Calculated properties

Q: What does DFT (r2SCAN) give for WFeNi2 (I4/mmm)?
A: The mean Bader effective charge QB of W is 0.59 e, the mean Bader effective charge QB of Fe is 0.18 e and the mean Bader effective charge QB of Ni is -0.39 e.

Q: What does DFT (r2SCAN) give for TiFeCo2Ir2Ga2 (P-4m2, #115)?
A: The mean Bader effective charge QB of Ti is 1.51 e, the mean Bader effective charge QB of Fe is 0.63 e, the mean Bader effective charge QB of Co is -0.04 e, the mean Bader effective charge QB of Ir is -1.50 e and the mean Bader effective charge QB of Ga is 0.47 e.

Task: estimate the DFT (r2SCAN) result for BaIrAgGe (P4/nmm).
Answer: mean Bader effective charge QB of Ba 1.26 e, mean Bader effective charge QB of Ir -0.77 e, mean Bader effective charge QB of Ag -0.42 e and mean Bader effective charge QB of Ge -0.08 e

Q: What does DFT (r2SCAN) give for Rb6U2Mo4O21 (P-1)?
A: The mean Bader effective charge QB of Rb is 0.89 e, the mean Bader effective charge QB of U is 3.07 e, the mean Bader effective charge QB of Mo is 2.70 e and the mean Bader effective charge QB of O is -1.06 e.

Q: What does DFT (r2SCAN) give for LaY3Co8P8 (P4/mmm)?
A: The mean Bader effective charge QB of La is 1.56 e, the mean Bader effective charge QB of Y is 1.73 e, the mean Bader effective charge QB of Co is 0.01 e and the mean Bader effective charge QB of P is -0.85 e.

Q: What does DFT (r2SCAN) give for K6Be4O(CO3)6 (R-3)?
A: The mean Bader effective charge QB of K is 0.89 e, the mean Bader effective charge QB of Be is 1.76 e, the mean Bader effective charge QB of C is 2.36 e and the mean Bader effective charge QB of O is -1.40 e.

Task: estimate the DFT (r2SCAN) result for ErPt3Al5 (Pnma).
Answer: mean Bader effective charge QB of Er 1.74 e, mean Bader effective charge QB of Pt -3.77 e and mean Bader effective charge QB of Al 1.91 e

Q: What does DFT (r2SCAN) give for SrLa2Pt9 intermetallic (R-3m, #166)?
A: The mean Bader effective charge QB of Sr is 1.44 e, the mean Bader effective charge QB of La is 1.62 e and the mean Bader effective charge QB of Pt is -0.52 e.

Task: estimate the DFT (r2SCAN) result for NaRu(CO3)2 (R-3, #148).
Answer: mean Bader effective charge QB of Na 0.90 e, mean Bader effective charge QB of Ru 1.66 e, mean Bader effective charge QB of C 2.36 e and mean Bader effective charge QB of O -1.21 e

Q: What does DFT (r2SCAN) give for Ti5Ge3 (titanium germanide) (I4/mcm, #140)?
A: The mean Bader effective charge QB of Ti is 1.03 e and the mean Bader effective charge QB of Ge is -1.71 e.

Q: What does DFT (r2SCAN) give for Dy3Ru4Si12 (Cmce)?
A: The mean Bader effective charge QB of Dy is 1.64 e, the mean Bader effective charge QB of Ru is -1.12 e and the mean Bader effective charge QB of Si is -0.04 e.

Q: What does DFT (r2SCAN) give for Sr2PtHfO6 (strontium platinum hafnium oxide) (P2_1/c, #14)?
A: The mean Bader effective charge QB of Sr is 1.63 e, the mean Bader effective charge QB of Pt is 1.66 e, the mean Bader effective charge QB of Hf is 2.65 e and the mean Bader effective charge QB of O is -1.26 e.

Q: What does r²SCAN+rVV10 give for AuCu3-type LaBi3?
A: The mean Bader effective charge QB of La is 1.45 e and the mean Bader effective charge QB of Bi is -0.48 e.

Q: What does DFT (r2SCAN) give for Zr2Ti2N3 (zirconium titanium nitride) (C2/m, #12)?
A: The mean Bader effective charge QB of Zr is 1.68 e, the mean Bader effective charge QB of Ti is 1.23 e and the mean Bader effective charge QB of N is -1.94 e.

Task: estimate the DFT (r2SCAN) result for Sr2Pt4GaSi3 (strontium platinum gallium silicide) (P-4m2, #115).
Answer: mean Bader effective charge QB of Sr 1.41 e, mean Bader effective charge QB of Pt -1.39 e, mean Bader effective charge QB of Ga 0.55 e and mean Bader effective charge QB of Si 0.73 e

Task: estimate the DFT (r2SCAN) result for SrAl2(PO4)2F2 (P2_12_12_1, #19).
Answer: mean Bader effective charge QB of Sr 1.71 e, mean Bader effective charge QB of Al 2.63 e, mean Bader effective charge QB of P 3.90 e, mean Bader effective charge QB of O -1.62 e and mean Bader effective charge QB of F -0.91 e

Task: estimate the r²SCAN+rVV10 result for LiOsCl6 (C2/m).
Answer: mean Bader effective charge QB of Li 0.91 e, mean Bader effective charge QB of Os 1.72 e and mean Bader effective charge QB of Cl -0.44 e

Q: What does DFT (r2SCAN) give for Ba2RhAgIn6 intermetallic (P-3m1, #164)?
A: The mean Bader effective charge QB of Ba is 1.13 e, the mean Bader effective charge QB of Rh is -0.92 e, the mean Bader effective charge QB of Ag is -0.38 e and the mean Bader effective charge QB of In is -0.16 e.

Q: What does r²SCAN+U give for BiMgCoO5 (P21/c)?
A: The mean Bader effective charge QB of Bi is 2.55 e, the mean Bader effective charge QB of Mg is 1.77 e, the mean Bader effective charge QB of Co is 1.70 e and the mean Bader effective charge QB of O is -1.20 e.

Task: estimate the DFT (r2SCAN) result for Ac4RhIr2 intermetallic (C2/m, #12).
Answer: mean Bader effective charge QB of Ac 1.36 e, mean Bader effective charge QB of Rh -1.42 e and mean Bader effective charge QB of Ir -2.00 e

Q: What does DFT (r2SCAN) give for NbV14W intermetallic (Cmmm, #65)?
A: The mean Bader effective charge QB of Nb is -0.14 e, the mean Bader effective charge QB of V is 0.11 e and the mean Bader effective charge QB of W is -1.44 e.

Task: estimate the DFT (r2SCAN) result for Ni2IrZn4 intermetallic (I4/mmm, #139).
Answer: mean Bader effective charge QB of Ni -0.17 e, mean Bader effective charge QB of Ir -1.05 e and mean Bader effective charge QB of Zn 0.35 e

Task: estimate the r²SCAN+rVV10 result for Ba4PI2Br (P2/m, #10).
Answer: mean Bader effective charge QB of Ba 1.23 e, mean Bader effective charge QB of P -2.03 e, mean Bader effective charge QB of I -0.95 e and mean Bader effective charge QB of Br -0.99 e

Task: estimate the DFT (r2SCAN) result for V2Pt intermetallic (Fmmm, #69).
Answer: mean Bader effective charge QB of V 0.55 e and mean Bader effective charge QB of Pt -1.10 e

Task: estimate the DFT (r2SCAN) result for BaIr2Al3 intermetallic (Cmcm, #63).
Answer: mean Bader effective charge QB of Ba 1.15 e, mean Bader effective charge QB of Ir -3.06 e and mean Bader effective charge QB of Al 1.65 e

Task: estimate the r²SCAN+U result for LiMnPuO6 (lithium manganese plutonium oxide) (P-31c, #163).
Answer: mean Bader effective charge QB of Li 0.93 e, mean Bader effective charge QB of Mn 1.98 e, mean Bader effective charge QB of Pu 2.74 e and mean Bader effective charge QB of O -0.94 e

Q: What does r²SCAN+rVV10 give for La3PTe2 (C2/c, #15)?
A: The mean Bader effective charge QB of La is 1.56 e, the mean Bader effective charge QB of P is -1.90 e and the mean Bader effective charge QB of Te is -1.39 e.

Task: estimate the r²SCAN+U result for VP2O7 (P2_1, #4).
Answer: mean Bader effective charge QB of V 2.36 e, mean Bader effective charge QB of P 3.90 e and mean Bader effective charge QB of O -1.45 e

Q: What does DFT (r2SCAN) give for VMn4Ga (C2/m)?
A: The mean Bader effective charge QB of V is 0.54 e, the mean Bader effective charge QB of Mn is 0.02 e and the mean Bader effective charge QB of Ga is -0.60 e.

Q: What does DFT (r2SCAN) give for La2CoAgC (lanthanum cobalt silver carbide) (P4/mmm, #123)?
A: The mean Bader effective charge QB of La is 1.45 e, the mean Bader effective charge QB of Co is -0.20 e, the mean Bader effective charge QB of Ag is -1.15 e and the mean Bader effective charge QB of C is -1.55 e.

Task: estimate the DFT (r2SCAN) result for TlPO3 (P21/c).
Answer: mean Bader effective charge QB of Tl 0.85 e, mean Bader effective charge QB of P 3.84 e and mean Bader effective charge QB of O -1.56 e

Task: estimate the DFT (r2SCAN) result for TbMgCo4 intermetallic (F-43m, #216).
Answer: mean Bader effective charge QB of Tb 1.30 e, mean Bader effective charge QB of Mg 1.54 e and mean Bader effective charge QB of Co -0.71 e